{"compound": "hydrogen-covered 4H-SiC(000-1)", "system": "reaction NH3(g) + H* → NH2* + H2(g) (exchange with a surface group; the two bonds swap partners) at a surface C atom, 0.98 nm² cell", "method": "r2SCAN+rVV10", "N-C internuclear distance across the new bond in the optimized product structure [Å]": 1.50}